Calculated properties

gas-phase dissociative electron attachment e⁻ + Cu(hfac) → Cu⁻ + hfac, hfac: hexafluoroacetylacetonato / r2SCAN-D4//ωB97X-D3(BJ) (remark: not checked against measurements) / 0 K thermochemical threshold energy 2.57 eV
m-phase HfO2 (P21/c) with a titanium content of 6.25% of all cations, 0 GPa, Hf30Ti2O64 quasirandom supercell, single configuration / HSE06 on r2SCAN+rVV10 geometries (remark: not checked against measurements) / calculated energy band gap (counting any defect levels) 4.62 eV
Σ17 (223)[1-10] symmetric tilt grain boundary in rock-salt ZrN / LAK + Landauer transport (remark: the same calculation in r2SCAN missed its lab check on pure metals' clean boundaries) / resistance–area product (RA) 3.16 fΩ m² / average probability of electron reflection 78.5 % / conductance per area from the Landauer formula 0.2481 ×10¹⁵ S/m²
the gas-phase dissociative electron attachment e⁻ + MoF(OH) → MoF + OH⁻ / B2GP-PLYP-D3(BJ)//ωB97X-D3(BJ) (remark: not checked against measurements) / 0 K thermochemical threshold energy 2.50 eV
Si dangling bond back-bonded to two O atoms and one Si atom near the SiO2/Si0.75Ge0.25(110) interface (Si0.75Ge0.25 strained to Si), 1.4 Å into the amorphous SiO2 from interface 1, total charge 0, reaction: Si• + HCl → Si-Cl + H / r2SCAN+rVV10 (remark: one path at one site in one model; not checked against measurements) / initial-state energy relative to the isolated neutral dangling bond and gas-phase HCl 0.13 eV / energy at the top of the minimum-energy path relative to the unreacted neutral dangling bond and isolated HCl 0.71 eV / EFS relative to neutral DB + HCl(g) 0.09 eV / reaction energy for infinitely separated reactants and products 0.18 eV
reaction Rh(acac)3(g) + 9 HCOOH(g) → Rh(s) + 24 CO(g) + 39/2 H2(g), acac: acetylacetonate / ωB97M(2) with measured sublimation enthalpies (remark: the same calculation in ωB97M-V missed its lab check) / ΔHr at 298 K 19.59 eV
gas-phase reaction TiCp2Et2 → TiCp2HEt + C2H4 / CCSD(T)//PBE0-D3(BJ) (remark: not checked against measurements) / ΔrH(298 K) 92.6 kJ/mol
cleavage of the Ga–O bond by H2O2 (O–O bond retained) in water for the Ga(OH)2(H2O)-OGa(OH)2(H2O) cluster model of Ga2O3, 3 additional explicit H₂O, etchant at 1 mol L⁻¹, path starting with binding of the new group at the metal center / ωB97M-V/C-PCM//B3LYP-D4 (remark: this method missed its lab check; includes the metal's uptake of water; the metal may hold too few waters; forms with a further bridge, which can be much lower, were left out) / free energy of the pre-reaction complex with respect to the isolated reactants at 25 °C -9.4 kJ/mol / Gibbs free energy at 25 °C of intermediate Int1 (after the metal binds a new ligand other than water, before bond cleavage) referenced to the infinitely separated reactants 15.3 kJ/mol / G_rel of intermediate 2 after coordination of a new non-water ligand to the metal and before bond cleavage (25 °C, reference: separated reactants) -9.4 kJ/mol / ΔG(TS3, Ga–O cleavage) vs. separated reactants at 25 °C 22.3 kJ/mol / ΔG(separated reactants → product complex) at 25 °C 13.5 kJ/mol
Si-F bond breaking on halogen-etched silicon with H2O as the attacking species (SiH2(SiH3)-F cluster, aq.), +3 explicit H2O, pure H2O, associative / LC-ωPBE-D3(BJ)/SMD//B3LYP-D4 (remark: this method missed its lab check; no saddle was found, so a constrained structure stands in for it) / Gibbs free energy of the first transition state (Si-O bond formation) relative to the separated reactants at 25 °C 23.0 kJ/mol
solid Ru(C6H8)(C6H6) (C6H8 has SMILES C1=CCCC=C1), crystal type: molecular, space group: P212121, formula units per primitive cell: 4 / r2SCAN-D4//rev-vdW-DF2 (remark: the same calculation in rev-vdW-DF2 missed its lab check on differences between like compounds; melting and decomposition are ignored; this method overstates metal-organics' vapor pressures, on average over tenfold; a very soft mode may overstate the entropy and pressure) / log10(p_vap/Pa) at 25 °C 0.8 / log10(p_vap/Pa) at 50 °C 1.9 / log10(p_vap/Pa) at 100 °C 3.8 / log10(p_vap/Pa) at 150 °C 5.2 / T_sub at a vapor pressure of 1 Torr 328 K
NH2/NH-terminated a-Si3N4 (4.3 NH2 nm⁻², 4.3 NH nm⁻²), N atom (bonded to 2 C and Sn, and to Si of the surface) of intact adsorbed Sn(NMe2)4, 0.86 nm⁻² coverage / r2SCAN ΔSCF on r2SCAN+rVV10 geometries (remark: its lab check passed, but had no case like this; one small patch, and a learned potential made the glass; the surface is metastable, as it has a lower form; partly dissociated, with a bond stretched by over 18%; a bond of the surface opens) / BE(N 1s) relative to E_vac of the surface prior to adsorption (single-line experimental calibration) 403.61 eV / nitrogen 1s core-electron binding energy shift (ΔCEBE) from the same level in the substrate 2.59 eV / initial-state N 1s chemical shift referenced to the substrate signal 2.67 eV / final-state contribution to the N 1s core-level shift relative to the substrate peak -0.08 eV
non-crystalline silicon oxycarbide containing 9 atom % C but no H (simulation cell Si42C10O64), one Ar atom, single-cell bottleneck in a ring containing 12 silicon, 1 carbon and 11 oxygen atoms, center-to-nearest-atom distance 2.79 Å in the pristine glass, closest approach 2.88 Å between Ar and O / r2SCAN+rVV10 (remark: the glass is a bond-switching model; the top is approximate, as no saddle converged) / diffusion jump length λ 6.6 angstrom / largest net host-atom displacement for the hop across the barrier 0.0 angstrom / Em of that single hop from its higher-energy site (coarser settings) 0.20 eV / barrier height of that single hop above the lower of its two minima, at coarser numerical settings 0.23 eV
the gas-phase dissociative ionization e⁻ + SeO2Cl2 → SeOCl2⁺ + O + 2 e⁻ / CCSD(T)//ωB97X-D3(BJ) (remark: not checked against measurements) / 0 K thermochemical threshold energy 13.21 eV
otherwise uncovered silicon (001) surface with 2×1 periodicity, reaction SiH3* → SiH2* + H* (decomposition of an adsorbed fragment; the group's H moves to a surface Si atom that is three or more bonds from its site, and its Si atom bonds to a surface Ge atom that is bonded to its site) at the two atoms of one dimer (Si-SiH3 and Ge-H), slab model with a 2.36 nm² lateral cell / r2SCAN+rVV10 (remark: not checked against measurements; a bare dimer is flat rather than buckled in some state) / reaction energy 0.02 eV / reaction energy to the product, at the best site found -0.91 eV
reaction SiHCl* → SiCl* + H* on Si-terminated ZrSi2(021) (axes c < a < b) / harmonic transition-state theory on optB88-vdW//rev-vdW-DF2 (remark: the same calculation in rev-vdW-DF2 missed its lab check on barriers; the barrier may be too low, as DFT didn't follow the whole path) / log10 of the rate constant of the forward reaction in s⁻¹ at 200 °C 10.7 / log10 of the rate constant of the forward reaction in s⁻¹ at 300 °C 11.1 / log10 of the rate constant of the forward reaction in s⁻¹ at 400 °C 11.3 / log10 of the reverse reaction rate per site in s⁻¹ at unit coverages and 300 °C 6.4
RuBr(CO)3⁻ formation by electron attachment to gas-phase RuBr2(CO)3 with loss of a neutral bromine atom / PBE0-D3(BJ)//ωB97X-D3(BJ) (remark: not checked against measurements) / 0 K thermochemical threshold energy -0.28 eV